the Cu1 Ir2 (101) surface in I4/mcm, tetragonal (7.1 Å thick film) was studied in PW91, where its density of states within about 0.2 eV of the Fermi energy equals 1.089 states/eV per atom.
Within r2SCAN, the zincblende BN (110) surface (9.0 Å thick film) (remark: doubtful: it includes the strain energy of another functional's geometry) is found to have a surface energy γ of 2.96 J/m².
TaNbC2 in P-6m2 was studied in PBEsol, where its atomic volume equals 11.3 A^3/atom.
In the lab, Al1 N1 (P63mc) shows a longitudinal speed of sound of 11350 m/s. In the lab, Al1 N1 (wurtzite, P63mc) shows a transverse speed of sound of 6333 m/s and a Debye temperature of 1150 K. Within PBEsol, Al1 N1 in F$\bar{4}$3m, cubic is found to have a polycrystalline longitudinal elastic wave velocity v$_{l}$ of 10.56 km s⁻¹, a polycrystalline shear wave velocity of 6.074 km s⁻¹ and a θ$_{D}$ from elastic constants of 917.5 K.
Within r2SCAN, the As1 In3 Sb2 (10$\bar{1}$0) surface in P$\bar{3}$m1, trigonal (14.2 Å thick film) is found to have an E$_{vac}$ − E$_{F}$ of 4.58 eV.
Within PBEsol, the Co1 Fe1 (11$\bar{2}$0) surface in P$\bar{6}$m2, hexagonal (4.9 Å thick film) (remark: doubtful) is found to have a density of states within about 0.2 eV of the Fermi energy of 2.801 states/eV per atom.
Within MACE-MPA-0 (machine-learned potential), Al1 Ga1 In1 O6 Sc1 in R3, rhombohedral is found to have an incompressibility of 167 GPa.
Within PBE0@PBE, the Cl4 Pb1 Sr1 (11$\bar{2}$0) surface in R$\bar{3}$m, rhombohedral (5.0 Å thick film) is found to have a VBM depth below vacuum of 8.30 eV.
B1 Ga1 P2 in Pmc2$_{1}$, orthorhombic was studied in r2SCAN, where its hole conductivity effective mass (directional harmonic mean) equals 0.318 mₑ, its arithmetic mean of the Voigt and Reuss shear moduli equals 92.51 GPa and its Young's modulus (Voigt–Reuss–Hill average) equals 220.1 GPa.
Hf1 Si8 Ti2 Zr1 in Cm, monoclinic was studied in MACE-MPA-0 (machine-learned potential), where its ΔE$_{f}$ equals -0.58 eV per atom.
the pyrite PdSe$_{2}$ (001) surface (12.2 Å thick film) was studied in PET-MAD-S 1.6 (machine-learned potential), where its surface energy γ equals 0.27 J/m².
Within PBEsol, Ba1 O6 Ta3 in Cm, monoclinic is found to have a density of states within about 0.4 eV of the Fermi energy of 0.347 states/eV per atom.